Calculated properties

* TiAl2SrO6 (space group P4/mmm): GGA-PBE (remark: doubtful) relative permittivity εr (electronic contribution, averaged over directions) 10.00, n∞ (orientational average) 3.162
* KGaF4 (potassium tetrafluorogallate) (space group I-4m2): GGA-PBE relative permittivity εr (electronic contribution, averaged over directions) 1.948, n∞ (orientational average) 1.396, refractive index difference ne − no 0.007
* BaCdPF (space group P4/nmm): LDA (remark: doubtful) relative permittivity εr (electronic contribution, averaged over directions) 7.723, n∞ (orientational average) 2.779
* CsBa2AsCl2 (space group P-6m2), +2.25% uniaxial strain along [11-20]: GGA-PBEsol (remark: doubtful) relative permittivity εr (electronic contribution, averaged over directions) 4.770